First-principles data

* fcc Au, (111) slab, 9.5 Å thick layer: PBEsol mean density of states in a window of roughly ±0.2 eV centred on EF 0.306 states/eV per atom
* Ag₃Zn (space group C2/m), (010) slab, 7.1 Å thick layer: LDA surface energy σ 1.38 J m-2
* Cd2SeS (space group P-4m2): HSE06@PBE theoretical bandgap energy 1.65 eV
* NbW₂Mo₂C₅ (space group P3m1), substitutional iron impurity at the tungsten site (site 2 of 2), 1/8 substitution: r2SCAN mean density of states in a window of roughly ±0.4 eV centred on EF 0.269 states/eV per atom
* In2AlP2As (space group Cm), (010) surface, 8.2 Å film: PBEsol surface energy σ 0.69 J m-2
* TaMoS₂Se₂ (space group P-6m2), substitutional phosphorus impurity at the sulfur site, 1/8 substitution: PBE+D3(BJ) energy of substitution 2.13 eV
* rock-salt MnO (space group Fm-3m), (001) surface, 6.7 Å film: rigid-ion Morse (force field) (remark: not the ground state) surface energy σ 0.96 J m-2
* HfGe₂N₄ (space group R3m), neutral hafnium monovacancy (4-fold site), relative to the pure elements, supercell of 28 atoms: PBE (remark: doubtful: it includes the strain energy of another functional's geometry) defect formation enthalpy ΔHf 11.24 eV
* CuPt-ordered InAs₀.₅Sb₀.₅ (space group R3m), (11-20) slab, 4.5 Å thick layer: PBEsol valence band maximum below the vacuum level 4.96 eV
* ordered Mg₀.₅Zn₀.₅O (space group P4/mmm): r2SCAN atomic volume 9.5 Å^3/atom
* ordered Sn₀.₂Ge₀.₈Te (space group Cm): PBEsol E_f -0.14 eV per atom
* ordered LaIn₀.₅Ga₀.₅O₃ (space group R-3): SevenNet-0 (machine-learned potential) atomic volume 13.3 Å^3/atom